{"compound": "Ga dangling bond with three N back-bonds plus an added F atom near the interface between Si3N4 and the polar faces of GaN", "system": "d = 0.6 Å into GaN, interface 1: Ga-polar GaN(0001)/Si3N4", "method": "HSE06", "remark": "one site in one model; the site was built around H, so may be tight; a lower structure may be missing; the passivant also bonds to other atoms; not checked against measurements", "F binding energy, interstitial reference 4.9 Å into the GaN (positive = bound), EF at the GaN midgap [eV]": 4.81}